Calculated properties

rev-vdW-DF2//r2SCAN+rVV10 predicts that the reaction O-[C3H9Si]* + ZrCp(NMe2)3 → O-Zr(C5H5)(NMe2)2* + [C3H9Si]NMe2 (ZrCp(NMe2)3 = (cyclopentadienyl)tris(dimethylamido)zirconium) at a full inhibitor layer of (dimethylamino)trimethylsilane (bound by SiMe3(NMe2) + H* → SiC3H9* + C2H7N; 2.5 per nm²) on OH-terminated amorphous HfO2 (6.7 OH nm⁻²) (1.19 nm² surface unit cell) (remark: not checked against measurements; one patch of a glass that a learned potential made) has an overall reaction energy, separated reactants to separated products of 0.12 eV.

optB88-vdW//r2SCAN+rVV10 gives the reaction MoF6 → MoF5* + F* at a full inhibitor layer of butanethiol (bound by BuSH → C4H9S* + ½ H2; 6.1 per nm²) on pristine W(110) (1.48 nm² surface unit cell) (remark: not checked against measurements; other bonds change too; the inhibitors move aside, over an unknown barrier) a reaction energy to the adsorbed products, relative to the separated reactants of -1.37 eV.

ωB97M-V//r2SCAN+rVV10 predicts that the reaction Ru(PhEt)(Et-chd) → Ru(PhEt)* + Et-chd (with further changes of bonds; Ru(PhEt)(Et-chd) = (1-ethyl-1,4-cyclohexadiene)(ethylbenzene)ruthenium) on α-cristobalite SiO2(101) with 4.9 single silanols per nm² (1.63 nm² cell) (remark: not checked against measurements; other bonds change too) has a reaction energy to the adsorbed products, relative to the separated reactants of 0.22 eV, an overall reaction energy, separated reactants to separated products of 0.56 eV and an E_des of the gaseous product of 0.34 eV.

HSE06-D3(BJ)//r2SCAN+rVV10 gives the reaction [C4H9O3P]* + MoO2Cl2 → Cl* + [C4H9O3P]MoO2Cl* at a full inhibitor layer of butylphosphonic acid (bound by BuPO3H2 → PC4H10O3* + H*; 2.8 per nm²), less one molecule per cell, on wurtzite CoO(0001) with 5.7 bridging OH per nm² (a model of native cobalt oxide) (1.40 nm² surface unit cell) (remark: not checked against measurements; other bonds change too) a reaction energy to the adsorbed products, relative to the separated reactants of -2.05 eV.

r2SCAN+rVV10 predicts that the reaction Ru(tmm)(CO)3 → C7H5O3Ru* + H* (by C-H scission; Ru(tmm)(CO)3 = tricarbonyl(trimethylenemethane)ruthenium) at a full inhibitor layer of (dimethylamino)dimethyl(octyl)silane (bound by SiMe2(nOct)(NMe2) → SiC12H28N* + ½ H2; 1.9 per nm²), less one molecule per cell, on pristine Ru(0001) (1.57 nm² surface unit cell) (remark: not checked against measurements; the reference layer relaxed to a lower form) has a reaction energy to the adsorbed products, relative to the separated reactants of -1.49 eV.

rev-vdW-DF2//r2SCAN+rVV10 gives the reaction Mo(C6H6)2 → C12H11Mo* + H* (by C-H scission, and then H2O leaves to the gas, taking the surface's OH with it) on native oxide of molybdenum, modeled as amorphous MoO3 with 4.1 OH per nm² (1.46 nm² surface unit cell) (remark: not checked against measurements; a structure isn't fully relaxed; one patch of a glass that a learned potential made; other bonds change too; the path was followed in a higher electronic state) an energy of the adsorbed products relative to the separated reactants, with surface annealing of -1.29 eV and an E_des of the gaseous product of 0.85 eV.

optB88-vdW//r2SCAN+rVV10 predicts that the reaction Hf(NMe2)4 → HfC8H24N4(H2)* (in which the surface's O-H bond parts, with what it took from the surface in brackets; Hf(NMe2)4 = tetrakis(dimethylamido)hafnium) at a full inhibitor layer of butylphosphonic acid (bound by BuPO3H2 + OH* → PC4H10O3* + H2O; 1.4 per nm²), less one molecule per cell, on amorphous WO3, OH coverage 4.1 nm⁻² (native WOx model) (1.46 nm² surface unit cell) (remark: not checked against measurements; one patch of a glass that a learned potential made) has a reaction energy to the adsorbed products, relative to the separated reactants of -4.32 eV.

rev-vdW-DF2//r2SCAN+rVV10 gives the reaction Co(CO)3(NO) → Co(CO)3* + NO* on bare TiN(100) (1.16 nm² cell) (remark: not checked against measurements) an energy of the adsorbed products relative to the separated reactants, with surface annealing of -2.33 eV.

rev-vdW-DF2//r2SCAN+rVV10 gives the reaction Ge-H* + MoOCl4 → Ge-(MoOCl4·H)* on H-passivated Ge(100)-2×1 with each dimer atom bonded to one H (1.28 nm² surface unit cell) (remark: not checked against measurements) a reaction energy to the adsorbed products, relative to the separated reactants of -0.12 eV.

ωB97M-V//r2SCAN+rVV10 gives the reaction Mo(NtBu)2(NMe2)2 → MoC12H30N4(H)* (in which the surface's Si-H bond parts, with what it took from the surface in brackets; Mo(NtBu)2(NMe2)2 = bis(tert-butylimido)bis(dimethylamido)molybdenum) on H-passivated Si(100)-2×1 with each dimer atom bonded to one H (2.36 nm² surface unit cell) (remark: not checked against measurements) a reaction energy to the adsorbed products, relative to the separated reactants of -0.71 eV.

optB88-vdW//r2SCAN+rVV10 gives the reaction [C6H6N]* + Cu(hfac)2 → hfac* + [C6H6N]Cu(hfac) (Cu(hfac)2 = bis(hexafluoroacetylacetonato)copper) at a full inhibitor layer of aniline (bound by aniline → C6H6N* + ½ H2; 5.4 per nm²), less one molecule per cell, on pristine Cu(111) (1.48 nm² surface unit cell) (remark: not checked against measurements; a product has no bond to the surface, and might desorb; a surface atom is drawn up, over an unknown barrier) an overall reaction energy, separated reactants to separated products of 1.88 eV.

rev-vdW-DF2//r2SCAN+rVV10 predicts that the reaction N-H* + Hf(NMe2)4 → N-Hf(NMe2)3* + HNMe2 (Hf(NMe2)4 = tetrakis(dimethylamido)hafnium) at a full inhibitor layer of benzoic acid (bound by PhCOOH + NH2* → C7H5O2* + NH3; 4.3 per nm²), less one molecule per cell, on amorphous Si3N4 with 4.3 NH2 and 4.3 NH per 100 Å² of surface (1.16 nm² surface unit cell) (remark: not checked against measurements; its edge-sharing tetrahedra may be unusually reactive; one patch of a glass that a learned potential made; the slab has a lower form) has a reaction energy to the adsorbed products, relative to the separated reactants of 2.82 eV and an overall reaction energy, separated reactants to separated products of 1.12 eV.

r2SCAN+rVV10 gives the reaction O-H* + HfCp2Cl2 → O-Hf(C5H5)2Cl* + HCl (HfCp2Cl2 = dichlorobis(cyclopentadienyl)hafnium) on model ruthenium native oxide, disordered RuO2 on Ru(0001), OH density 3.8 per nm² (1.57 nm² surface unit cell) (remark: not checked against measurements; one patch of a glass that a learned potential made) a reaction energy to the adsorbed products, relative to the separated reactants of -1.03 eV, an overall reaction energy, separated reactants to separated products of -0.49 eV and an E_des of the gaseous product of 0.54 eV.